We ran r2SCAN on a Ge DB (three Ge back bonds) with the DB atom replaced by N near the GeO<sub>2</sub>/Ge(001) interface (1.4 Å into the Ge from interface 2) (remark: one site in one model; not checked against measurements) and found that its passivation reaction energy (negative if exothermic) exchanging atoms with N2 molecules and Ge (Fermi level at mid-gap of Ge) is 1.61 eV.